We ran PBEsol on the (010) facet of CrNiTe2 (space group Imm2) (11.4 Å film) and found that its net magnetic moment μ is 0.83 Bohr magnetons per atom. We ran LDA on the (110) surface of Heusler ZrCu2Al (space group Fm-3m) (4.4 Å film) and found that its work function Φ is 4.27 eV.